DFT results

HSE06 predicts that the Na_Zn-S_O complex in zinc oxide (charge 0, spin 1/2, about C3v symmetry, nucleus: Zn with 3 O at 1.93 to 1.96 Å and 1 S at 2.28 Å, 2.28 Å from the atom with the most spin, mean of 3 alike) (remark: this charge is never the stable one; the isotropic part lacks core polarization) has an isotropic ⁶⁷Zn hyperfine coupling a of -12.6 MHz and an axial ⁶⁷Zn hyperfine coupling b (A∥ = a + 2b) of -1.35 MHz. DD-PBE0 on HSE06 geometries gives the Li_Zn-Mg_Zn complex in IGZO [P2/m] (Ga and Zn ordered in rows, charge 0, spin 1/2, about C1 symmetry, nucleus: Zn with 4 O at 1.97 to 2.03 Å, 2.03 Å from the atom with the most spin) (remark: the isotropic part lacks core polarization) an isotropic ⁶⁷Zn hyperfine coupling a of -13.7 MHz and an axial ⁶⁷Zn hyperfine coupling b (A∥ = a + 2b) of -0.76 MHz. HSE06 gives Zn on Y's site in cubic Y2O3 [Ia-3] (charge 0, spin 1/2, on the Y site with 6 O at a mean 2.28 Å, about C1 symmetry, nucleus: Zn with 4 O at 2.00 to 2.21 Å, part of the defect, 2.86 Å from the atom with the most spin) (remark: a lower, rearranged state exists; the isotropic part lacks core polarization) an isotropic ⁶⁷Zn hyperfine coupling a of -11.2 MHz and an axial ⁶⁷Zn hyperfine coupling b (A∥ = a + 2b) of 0.54 MHz. HSE06 gives Mg on Al's site next to Zn on Al's site in α-Al2O3 [R-3c] (charge +1, spin 3/2, about C1 symmetry, nucleus: Zn with 5 O at 1.90 to 2.07 Å, part of the defect, 5.62 Å from the atom with the most spin) (remark: the isotropic part lacks core polarization) an isotropic ⁶⁷Zn hyperfine coupling a of -35.1 MHz and an axial ⁶⁷Zn hyperfine coupling b (A∥ = a + 2b) of -4.57 MHz. r²SCAN on HSE06 geometries gives the N_O-Zn_Ga complex in beta-gallium oxide (charge +2, spin 1, on the Ga site with 4 O at a mean 1.84 Å and the O site with 3 Ga at a mean 1.91 Å, about C1 symmetry, nucleus: Zn with 3 O at 1.85 to 1.91 Å and 1 N at 2.20 Å, part of the defect, 2.2 Å from the atom with the most spin) (remark: the ground state is unsure; the isotropic part lacks core polarization) an isotropic ⁶⁷Zn hyperfine coupling a of -7.51 MHz and an axial ⁶⁷Zn hyperfine coupling b (A∥ = a + 2b) of 3.06 MHz. PBEsol on HSE06 geometries gives the F_O-Zn_Sn complex in rutile tin dioxide [P4₂/mnm] (charge 0, spin 1/2, about Cs symmetry, nucleus: Zn with 4 O at 1.97 to 2.08 Å, part of the defect, 2.3 Å from the atom with the most spin) (remark: the isotropic part lacks core polarization) an isotropic ⁶⁷Zn hyperfine coupling a of -6.63 MHz and an axial ⁶⁷Zn hyperfine coupling b (A∥ = a + 2b) of 0.11 MHz.